DFT results

Task: estimate the RPA@r2SCAN result for C3GeSi4 (space group No. 215).
Answer: formation energy 0.16 eV/atom